Crystal & Space group & Case & Method & Remark & Result \\
\hline
barium hexafluorostannate & #148 & - & r²SCAN & - & constant-volume specific heat capacity at 298 K 0.460 J/g·K \\
CoP3Si3 & #4 & - & HSE06+SOC & - & intrinsic carrier concentration ni at T = 900 K 3.3e+15 cm⁻³ \\
As2CuO7Sr & #14 & - & r2SCAN and HSE06 & - & high-frequency dielectric constant 3.08; ionic contribution to the dielectric constant 4.94; optical index n 1.76; birefringence δ 0.064; normal-incidence reflectance below the band gap 0.075; electronic contribution to the polarizability 14.6 Å³ per formula unit \\
cubic inverse perovskite Ca3GeO & - & - & r2SCAN+SOC & The undoped crystal's own electrons and holes change the coefficient by 10 μV/K or more up to 10¹⁹ per cm³ at 600 K and up to 10¹⁹ at 900 K, and the second set's often at heavier doping and lower temperature too. Those values hang on the gap, and on giving electrons and holes the same relaxation time. r2SCAN usually makes a gap too narrow. HSE06 gives these bands a gap of 0.44 eV & thermopower of the undoped material at 300 K assuming DOS-proportional scattering 90 uV/K; thermopower of the undoped material at 600 K assuming DOS-proportional scattering 59 uV/K; thermopower of the undoped material at 900 K assuming DOS-proportional scattering 48 uV/K \\
Cd3Mn2Te5 & #119 & calculated at 300 K & r2SCAN+rVV10 & - & upper cut-off frequency enclosing 50% of the integrated spectral thermal conductivity κ(ω) 24 cm⁻¹; upper cut-off frequency enclosing 90% of the integrated spectral thermal conductivity κ(ω) 58 cm⁻¹ \\
La3BS6 & Cmc21 & at 300 K & r²SCAN & - & κph ∥ a 2.3 W/(m·K); lattice thermal conductivity κl in the b direction 1.9 W/(m·K); LTC along the c-axis 2.8 W/(m·K) \\
chalcopyrite magnesium germanium arsenide & - & mobile electrons & HSE06+SOC & - & highest power factor normalised by the relaxation time at 300 K with a Seebeck coefficient of magnitude no less than 100 microvolts per K 1.3 ×10¹⁰ W/(m K² s) \\
Hf5Te4 & #87 & calculated at 600 K & r²SCAN & - & median free path of the heat carriers 16 nm; median vg (heat carriers) 1.7 km/s; median lifetime of heat-carrying phonons 8.5 ps \\
Ba3Mn2O9Zr & #194 & calculated at 300 K & r2SCAN+U & - & lattice thermal conductivity κL of an individual 100 nm crystallite along the a axis 3.8 W/(m·K); intragrain lattice thermal conductivity along b for a grain size of 100 nm 3.8 W/(m·K); c-axis lattice thermal conductivity of a single 100 nm grain 4.0 W/(m·K) \\
N5NbSr2W & #36 & calculated at 300 K & r²SCAN & - & median heat-carrier speed in the most thermally conductive direction 2.1 km/s; κ-weighted median phonon lifetime for transport along the most conductive direction 5.8 ps \\
gadolinite-(Y) (Be2FeO10Si2Y2) & - & calculated at 600 K & r2SCAN+U & - & 50% quantile of the κL-weighted phonon frequency distribution for a 100 nm grain size 92 cm⁻¹; 90% quantile of the κL-weighted phonon frequency distribution for a 100 nm grain size 458 cm⁻¹ \\
orthorhombic O4Pr2SiTe & - & - & HSE & - & high-frequency dielectric constant 5.35; optical index n 2.31; birefringence δ 0.039; normal-incidence reflectance below the band gap 0.157; electronic contribution to the polarizability 18.5 Å³ per formula unit \\
Cu2Si2Th & #139 & - & PBEsol+SOC & - & plasma frequency ωp 3.6 eV; vF,rms 0.55 ×10⁶ m/s; ω_log 16 meV; ħω̄_2 24 meV; EPC constant λ × second moment of the phonon energy ⟨ω²⟩ 140 meV²; phonon energy at which the cumulative electron-phonon coupling λ(ω) reaches half its total 13 meV \\
γ-barium pentafluoroaluminate & #4 & - & r²SCAN & signs depend on the cell's orientation & piezoelectric modulus d14 5.8 pC/N; piezoelectric modulus d16 -19.7 pC/N; piezoelectric modulus d21 -7.8 pC/N; piezoelectric modulus d22 17.2 pC/N; piezoelectric modulus d23 -0.5 pC/N; piezoelectric modulus d25 4.4 pC/N \\
In8IrYb2 & #123 & - & r²SCAN & - & root-mean-square displacement of Yb along one axis at 298 K 0.088 Å; root-mean-square displacement of Ir along one axis at 298 K 0.083 Å; root-mean-square displacement of In along one axis at 298 K 0.100 Å \\
cubic YOF & F-43m & - & r²SCAN & - & constant-volume specific heat capacity at 298 K 0.498 J/g·K \\
Ag4Hg3Se9Sn2 & #1 & - & r2SCAN+SOC & The undoped crystal's own electrons and holes change the coefficient by 10 μV/K or more up to 10¹⁸ per cm³ at 600 K and up to 10¹⁹ at 900 K, and the second set's often at heavier doping and lower temperature too. Those values, of which some even have their sign reversed, hang on the gap, and on giving electrons and holes the same relaxation time. r2SCAN usually makes a gap too narrow. HSE06 gives these bands a gap of 0.95 eV & intrinsic conductivity normalised by the relaxation time τ at 300 K 6.7e-05 ×10¹⁸ per Ω m s; intrinsic conductivity normalised by the relaxation time τ at 600 K 0.032 ×10¹⁸ per Ω m s; intrinsic conductivity normalised by the relaxation time τ at 900 K 0.31 ×10¹⁸ per Ω m s \\
langasite-type Ge2La3O14SbZn3 & - & p-type carriers & HSE06+SOC & The holes are so heavy that they may hop rather than move in bands, which the calculation assumes & thermopower at 900 K for a doping level of 1e+18 cm⁻³ 845 uV/K; thermopower at 900 K for a doping level of 1e+19 cm⁻³ 646 uV/K; thermopower at 900 K for a doping level of 1e+20 cm⁻³ 448 uV/K; thermopower at 900 K for a doping level of 1e+21 cm⁻³ 248 uV/K \\
Cu6GaZn & #187 & - & r²SCAN & - & electrical resistivity at 300 K 4.5 μΩ·cm \\
PS2SeZn & #12 & mobile electrons & HSE06+SOC & - & thermopower at 600 K for a doping level of 1e+18 cm⁻³ -443 uV/K; thermopower at 600 K for a doping level of 1e+19 cm⁻³ -254 uV/K; thermopower at 600 K for a doping level of 1e+20 cm⁻³ -134 uV/K; thermopower at 600 K for a doping level of 1e+21 cm⁻³ -96 uV/K \\
LiScP2O7 & P21 & - & r²SCAN & - & highest thickness-shear piezoelectric coupling K² 0.5 %; highest transverse thin-film piezoelectric coefficient e31,f 0.21 C/m²; maximum energy harvesting figure of merit 0.76 GPa \\
Ca2ZrSnO6 & R3 & electrons & r2SCAN+SOC & - & peak relaxation-time-normalized power factor at 300 K 11 ×10¹⁰ W/(m K² s); peak relaxation-time-normalized power factor at 600 K 29 ×10¹⁰ W/(m K² s); peak relaxation-time-normalized power factor at 900 K 44 ×10¹⁰ W/(m K² s) \\
Ag3Hg2In3Te8 & #81 & - & r2SCAN+rVV10 & - & heat of formation -0.28 eV atom⁻¹ \\
MgO5Te2 & #60 & calculated at 300 K & r²SCAN & - & lattice thermal conductivity κL of an individual 100 nm crystallite along the a axis 2.2 W/(m·K); intragrain lattice thermal conductivity along b for a grain size of 100 nm 1.8 W/(m·K); c-axis lattice thermal conductivity of a single 100 nm grain 1.9 W/(m·K) \\
Ba2S3Zn & #62 & calculated at 300 K & r2SCAN+rVV10 & - & 50% quantile of the κL-weighted phonon frequency distribution for a 100 nm grain size 49 cm⁻¹; 90% quantile of the κL-weighted phonon frequency distribution for a 100 nm grain size 106 cm⁻¹ \\
inverse perovskite OPbYb3 & - & mobile electrons & r2SCAN+SOC & The undoped crystal's own electrons and holes change the coefficient by 10 μV/K or more up to 10²¹ per cm³ at 300 K, up to 10²¹ at 600 K and up to 10²¹ at 900 K, and the second set's often at heavier doping and lower temperature too. Those values hang on the overlap, and on giving electrons and holes the same relaxation time. r2SCAN can close a real gap & thermopower at 900 K for a doping level of 1e+18 cm⁻³ -98 uV/K; thermopower at 900 K for a doping level of 1e+19 cm⁻³ -98 uV/K; thermopower at 900 K for a doping level of 1e+20 cm⁻³ -98 uV/K; thermopower at 900 K for a doping level of 1e+21 cm⁻³ -94 uV/K \\
Sb3AsS6 & Cmc21 & - & r2SCAN+rVV10 & has imaginary modes; without LO-TO splitting & top zone-centre optical mode 373 cm⁻¹ \\
AgCuO2 & C2/m & holes & r2SCAN+SOC & The undoped crystal's own electrons and holes change the coefficient by 10 μV/K or more up to 10²⁰ per cm³ at 300 K, up to 10²¹ at 600 K and up to 10²¹ at 900 K, and the second set's often at heavier doping and lower temperature too. Those values, of which some even have their sign reversed, hang on the overlap, and on giving electrons and holes the same relaxation time. r2SCAN can close a real gap. HSE06 gives these bands a gap of 0.83 eV & peak relaxation-time-normalized power factor at 300 K 19 ×10¹⁰ W/(m K² s); peak relaxation-time-normalized power factor at 600 K 21 ×10¹⁰ W/(m K² s); peak relaxation-time-normalized power factor at 900 K 9.5 ×10¹⁰ W/(m K² s) \\
YCu2O4 & I41/a & - & r²SCAN & - & net spin moment 0.00 μB per atom \\
neodymium oxysulfide & #164 & - & r²SCAN & - & phonon free energy at 50 K 48 meV/atom; phonon free energy at 100 K 46 meV/atom; phonon free energy at 200 K 33 meV/atom; phonon free energy at 298 K 11 meV/atom; phonon free energy at 600 K -95 meV/atom; phonon free energy at 1000 K -293 meV/atom \\
CdTe3Zn2 & #9 & - & r2SCAN+SOC & - & thermopower of the undoped material at 900 K assuming DOS-proportional scattering -738 uV/K \\
La2MgO2Se2 & #115 & - & r²SCAN & - & √⟨u_c²⟩ of Se at 298 K 0.096 Å; Se RMS displacement ⊥ c at 298 K 0.103 Å \\